First-principles data

LAK on r2SCAN geometries predicts that an O atom (neighbours Ga at 1.81 Å (which has 3 O), Zn at 1.96 Å (4 O), In at 2.19 Å (6 O); 3.05 Å from the defect) at an O vacancy (charge +1; the missing O was bonded to 2 Ga and 1 Zn; nearest metals Ga at 1.8 Å, Zn at 2.0 Å, Ga at 2.6 Å, Ga at 3.0 Å and Zn at 3.5 Å) in amorphous InGaZnO4 cooled from the melt at 3 K/ps (remark: not checked against measurements; a learned potential made the glass; this form is never the stable one in HSE06) has an oxygen-17 isotropic hyperfine coupling (HFC) of -58.2 MHz, a smallest-magnitude ¹⁷O A-tensor principal component of -44.7 MHz, a ¹⁷O hyperfine principal value (intermediate in magnitude) of -45.0 MHz and a largest-magnitude principal value of the ¹⁷O hyperfine tensor of -85.0 MHz. r2SCAN+rVV10 gives GaEt3 adsorbed on amorphous SiO2 with 4.1 Si-CH3 per nm² (coverage 0.69 per nm², intact) (remark: not checked against measurements; one small patch, and a learned potential made the glass) an E_ads (negative for stable adsorption) of -0.74 eV. RPBE//rev-vdW-DF2 gives the dissociation step *CCHCCHCHCHCO → *CHCHCHCCHC + *CO on the (111) facet of Rh an activation energy from the adsorbed reactant of 0.54 eV. DFT (PBEsol) predicts that Ru on Al's site in Al3Zr [I4/mmm] (the 4d Al site, D023 structure) (remark: not checked against measurements) has a formation energy relative to the most stable Ru site in the extreme Al-rich limit, where a native defect has zero formation energy of 1.54 eV, a formation energy relative to the most stable Ru site in the extreme Zr-rich limit, where a native defect has zero formation energy of 0.03 eV and a defect formation energy relative to the lowest-energy Ru site, with chemical potentials halfway between their extremes of 0.03 eV. DD-PBE0 on HSE06 geometries gives Ga on N's site in wurtzite GaN [P63mc] (charge +1, spin 3/2, about C3v symmetry, nucleus: Ga with 4 Ga at 2.33 to 2.34 Å, part of the defect and with the most spin) (remark: the isotropic part lacks core polarization) an isotropic hyperfine parameter a(⁶⁹Ga) of -121 MHz and an anisotropic part (A∥ − a_iso)/2 of the ⁶⁹Ga hyperfine interaction of 0.13 MHz. DFT (r2SCAN) gives Zn on Ni's site in MnP-type NiSi [Pnma] (remark: not checked against measurements) a lowest eigenvalue of the elastic dipole tensor (positive for lattice expansion) of 4.4 eV, an intermediate principal elastic dipole component (sign convention: positive = expansive) of 7.3 eV and a largest principal value of the elastic dipole tensor (positive for lattice expansion) of 8.6 eV. r2SCAN+rVV10 gives 1,3-dimethylimidazol-2-ylidene adsorbed on TiN(111), with a full layer of NH in the places of the next N (coverage 1.08 per nm², intact) (remark: an idealized termination) a smallest interatomic distance between non-bonded adsorbate C and surface H atoms of 2.52 Å. r2SCAN+rVV10//rev-vdW-DF2 gives Al(CH3CH(CH2)CH3)2(CH3) adsorbed on Al-terminated Al3Ti(110) (remark: the same calculation in rev-vdW-DF2 missed its lab check; some starts fell apart, so it may be short-lived) an adsorption energy (negative values indicate binding) of -1.11 eV and a reaction energy of formation from solid aluminum, gaseous CH4 and gaseous H2 of 5.48 eV. DFT (r2SCAN) predicts that Pu2C3-type La2C3 (r2SCAN structure) has a Fermi velocity averaged over the Fermi surface of 1.70 ×10⁵ m/s. HSE06 on r2SCAN+rVV10 geometries predicts that Y-doped t-HfO2 (P42/nmc) with 6.25% cation substitution, 1.56% charge-compensating and 3.12% uncompensated O vacancies per O site (stress-free, one quasi-random Hf30Y2O61 cell) (remark: not checked against measurements; an electronic state is unsure) has a highest occupied energy level vs. that of the polar Pca2_1 polymorph, aligned on the anions of 0.39 eV and a conduction-band offset relative to the polar Pca21 phase (anion-aligned) of 0.87 eV. scalar-relativistic r2SCAN gives an isolated neutral K–Co atom pair (lowest electronic state found, relative to the separate atoms) (remark: not checked against measurements; r2SCAN's free Co atom has a configuration that isn't the lowest in CCSD(T)) an interatomic potential energy U(r) at r = 1.4 Å of 9.319 eV, an interatomic potential energy U(r) at r = 1.5 Å of 5.897 eV, an interatomic potential energy U(r) at r = 1.6 Å of 3.497 eV, an interatomic potential energy U(r) at r = 1.8 Å of 1.113 eV, an interatomic potential energy U(r) at r = 2 Å of 0.054 eV and an interatomic potential energy U(r) at r = 2.2 Å of -0.602 eV. transition-state theory with Eckart tunneling on ωB97M-V//ωB97X-D3(BJ) predicts that the gas-phase protolysis RhCp(CO)2 + CH3OH → Rh(CH3O)(CO)2 + CpH (remark: this method missed its lab check on rates) has a high-pressure-limit log₁₀(reaction efficiency per collision) at 100 °C of -23.9, a high-pressure-limit log₁₀(reaction efficiency per collision) at 200 °C of -18.7, a high-pressure-limit log₁₀(reaction efficiency per collision) at 300 °C of -15.6 and a high-pressure-limit log₁₀(reaction efficiency per collision) at 400 °C of -13.9.